First-principles data

lead(II) zirconate (I4/mcm)
functional: DFT (r2SCAN)
remark: has imaginary modes
most negative phonon frequency: -110 1/cm
high-frequency edge of the phonon DOS: 790 1/cm